We ran DFT-r2SCAN on the (111) surface of MoCoGe (space group F-43m) and found that its surface formation energy is 1.8 J/m². We ran DFT-r2SCAN on the (31-3) surface of Pd5Tl3 (space group C2/c) and found that its surface formation energy is 1.0 J/m². When the (210) face of ordered Sr0.5Ca0.5I2 (space group P212121, orthorhombic) is calculated with r2SCAN+rVV10, the surface formation energy is 0.3 J/m². We ran DFT-r2SCAN on the (11-20) face of Al3CrZr2 (space group R-3m, rhombohedral) and found that its surface formation energy is 1.9 J/m².